Calculated properties

| formula | space group | case | method | ⟨δ⟩ relative to CaSnO₃ or SnO₂ [mm/s] |
|---|---|---|---|---|
| Ba₃Pt₂Sn₄ | C2/m | Mössbauer signal from 119Sn nuclei | r²SCAN | 1.99 |
| YbCdSn | P6̄2m | Mössbauer signal from 119Sn nuclei | r²SCAN | 1.85 |